Calculated properties

| Compound | Symmetry | System | Theory | Result |
|---|---|---|---|---|
| ZrNbMn2 | P4/mmm | - | MGGAC | density of electronic states g(E) within roughly 0.2 eV on either side of the Fermi level 0.645 states/eV per atom; DOS spin polarization near E_F -47.40 %; highest spin moment of any atom 0.459 μB |
| WAs | Pnma | - | r2SCAN meta-GGA | density of electronic states g(E) within roughly 0.2 eV on either side of the Fermi level 0.412 states/eV per atom |
| Co₂TaSi₂ | I4/mmm | +1.2% biaxial strain in the (100) plane | DFT (PBEsol) | density of electronic states g(E) within roughly 0.2 eV on either side of the Fermi level 0.475 states/eV per atom; E_strain 4.073 meV per atom; mean biaxial stress (tension positive) 4.418 GPa |
| V₂CrRuN₄ | P3m1 | -1.2% uniaxial strain along [1-100] | r2SCAN-L | density of electronic states g(E) within roughly 0.2 eV on either side of the Fermi level 0.627 states/eV per atom |